Computed values

* gaseous ZrCl4(AsH3)⁺, doublet, cation of: (arsine)tetrachlorozirconium: ωB97X-D3(BJ) Hirshfeld spin population on the arsine ligand 0.68